Computed values

Task: estimate the vdW-DF-cx result for InSbCl6 (space group P312).
Answer: ΔEf -1.20 eV atom⁻¹

Q: What does DFT (LDA) give for tetragonal Ag2ZnGeSe4 (space group I-4)?
A: The ΔEf is -0.27 eV atom⁻¹.

Q: What does DFT-r2SCAN give for tetragonal ordered Cs1.5Rb0.5N3Br (space group P4)?
A: The ΔEf is -0.83 eV atom⁻¹.

Task: estimate the PET-OMat-S (machine-learned potential) result for rhombohedral AcInSe2 (space group R-3m).
Answer: ΔEf -1.35 eV atom⁻¹

Task: estimate the DFT-HSE06 result for monoclinic BaSrTiTe4 (space group P21/m).
Answer: ΔEf -1.43 eV atom⁻¹

Q: What does rVV10 give for HfSnPt2Se8 (space group P2/m)?
A: The ΔEf is -0.53 eV atom⁻¹.

Task: estimate the DFT-r2SCAN result for cubic Sr4Au4Bi3Sb (space group P-43m).
Answer: ΔEf -0.82 eV atom⁻¹

Q: What does PET-OMAD-S (machine-learned potential) give for tetragonal Sr2Ir2GaSn (space group P4mm)?
A: The ΔEf is -0.48 eV atom⁻¹.

Q: What does DFT-HSE06 give for cubic YScZnIn (space group F-43m) (remark: doubtful: it includes the strain energy of another functional's geometry)?
A: The ΔEf is -0.47 eV atom⁻¹.

Q: What does DFT-r2SCAN give for hexagonal Mg3Sc3Rh2 (space group P-62m)?
A: The ΔEf is -0.51 eV atom⁻¹.

Task: estimate the PET-OMAD-S (machine-learned potential) result for Ba3CaSe4 (space group Cmmm).
Answer: ΔEf -1.99 eV atom⁻¹

Task: estimate the DFT-PBEsol result for tetragonal Mo3Au2 (space group I4/mmm).
Answer: ΔEf 0.16 eV atom⁻¹

Q: What does r²SCAN-L give for Heusler NbRu2Ga (space group Fm-3m)?
A: The ΔEf is -0.53 eV atom⁻¹.

Q: What does rVV10 give for monoclinic Al2S2Se (space group C2/m)?
A: The ΔEf is -1.05 eV atom⁻¹.

Task: estimate the DFT-r2SCAN result for orthorhombic VPd2Zn (space group Fmmm).
Answer: ΔEf -0.38 eV atom⁻¹

Task: estimate the DFT-PBEsol result for tetragonal MgScSe2 (space group P4/mmm).
Answer: ΔEf -1.41 eV atom⁻¹

Task: estimate the DFT-PBEsol result for rhombohedral ordered Mg0.8Zn0.2S0.4Te0.6 (space group R3m).
Answer: ΔEf -0.93 eV atom⁻¹

Q: What does DFT (LDA) give for orthorhombic ordered TiTaSi0.25Ge0.75 (space group Amm2) (remark: doubtful: it includes the strain energy of another functional's geometry)?
A: The ΔEf is -0.53 eV atom⁻¹.

Q: What does DFT-r2SCAN give for cubic CsInBr3 (space group Fm-3m)?
A: The ΔEf is -1.54 eV atom⁻¹.

Q: What does rMS-RPBEl give for NiAs-type NbS (space group P63/mmc)?
A: The ΔEf is -0.84 eV atom⁻¹.

Q: What does rVV10 give for P8Se3S (space group P1)?
A: The ΔEf is 0.00 eV atom⁻¹.

Task: estimate the PET-OMAD-S (machine-learned potential) result for monoclinic ordered Cu2ZnSiSe0.5S3.5 (space group Pm).
Answer: ΔEf -0.56 eV atom⁻¹

Task: estimate the DFT-r2SCAN result for MgZnHg2S4 (space group I-42m).
Answer: ΔEf -0.77 eV atom⁻¹

Task: estimate the DFT-HSE06 result for tetragonal In3Sc2Os (space group P4/mmm).
Answer: ΔEf -0.37 eV atom⁻¹